When the Ru3WTi4 (110) surface (space group P4/mmm) (d_slab = 8.6 Å) is calculated with PET-MAD-S 1.6 (machine-learned potential), the surface energy σ is 2.8 J/m^2.
We ran GGA-PBEsol on the (11-20) surface of Ba2Zn2SiSn (space group P-6m2) (6.7 Å film) and found that its surface energy σ is 0.8 J/m^2.
When the (100) surface of V2RhGa (space group I4/mmm) (4.1 Å film) is calculated with HSEsol (remark: doubtful: it includes the strain energy of another functional's geometry), the surface energy σ is 2.4 J/m^2.
We ran r²SCAN on the (10-10) surface of Pt3SeTe5 (space group P31m) (6.0 Å film) and found that its surface energy σ is 0.8 J/m^2.
When the (11-20) surface of LaHg2 (space group P6/mmm) (7.5 Å film) is calculated with rev-vdW-DF2 (remark: doubtful: it includes the strain energy of another functional's geometry), the surface energy σ is 1.0 J/m^2.
We ran HSE on the (110) surface of Y4ScAg5 (space group P4/mmm) (9.9 Å film) (remark: doubtful: it includes the strain energy of another functional's geometry) and found that its surface energy σ is 1.1 J/m^2.
We ran TM on the GaAgBaGe2 (100) surface (space group I-4m2) (d_slab = 6.9 Å) (remark: doubtful: it includes the strain energy of another functional's geometry) and found that its surface energy σ is 0.8 J/m^2.
We ran PET-OMat-S (machine-learned potential) on the KRbSe5 (010) surface (space group Cm) (d_slab = 12.6 Å) and found that its surface energy σ is 0.2 J/m^2.
When the Sc3SeS2 (100) surface (space group Immm) (d_slab = 7.4 Å) is calculated with r2SCAN+SOC (remark: doubtful: it includes the strain energy of another functional's geometry), the surface energy σ is 1.0 J/m^2.
We ran optB86b-vdW on the Hf3Te (110) surface (space group I-4) (d_slab = 7.9 Å) (remark: doubtful: it includes the strain energy of another functional's geometry) and found that its surface energy σ is 1.3 J/m^2.
We ran r²SCAN on the (101) surface of Ba5Sr4Mg (space group P4/mmm) (8.6 Å film) and found that its surface energy σ is 0.4 J/m^2.
We ran GGA-PBEsol on the CaSr4O5 (110) surface (space group I4/m) (d_slab = 22.6 Å) and found that its surface energy σ is 0.9 J/m^2.
We ran r2SCAN+D3(BJ)-ATM on the ScYO2 (10-10) surface (space group R-3m) (d_slab = 10.2 Å) (remark: doubtful: it includes the strain energy of another functional's geometry) and found that its surface energy σ is 1.3 J/m^2.
We ran HISS on the Mn2BaGe2 (101) surface (space group I4/mmm) (d_slab = 7.7 Å) (remark: doubtful: it includes the strain energy of another functional's geometry) and found that its surface energy σ is 1.4 J/m^2.
We ran HSE on the SnHgCa (10-10) surface (space group P63mc) (d_slab = 8.3 Å) (remark: doubtful: it includes the strain energy of another functional's geometry) and found that its surface energy σ is 0.9 J/m^2.
When the Pt7Rh3 (100) surface (space group C2/m) (d_slab = 6.9 Å) is calculated with r2SCAN+SOC (remark: doubtful: it includes the strain energy of another functional's geometry), the surface energy σ is 2.2 J/m^2.